First-principles data

Br6 Li2 U1(1 1 0) (C2/m), 11.4 Å film by GGA-PBEsol -> largest on-site spin moment 1.911 μ_B
Ag2 Ca1 Ga1(1 0 0) (Pnma), 11.6 Å film by MS-B86bl -> work function φ 2.57 eV
Ga1 Sn2 Y6(101̄0) (P6̄2m), 21.3 Å film by r2SCAN+SOC (remark: doubtful: it includes the strain energy of another functional's geometry) -> specific surface energy 1.04 J/m²
Al1 Au1 Nb1 (P6̄m2), Ge_Al, 1 in 12 by GGA-PBEsol -> DOS near EF (about ±0.4 eV) 0.638 states/eV per atom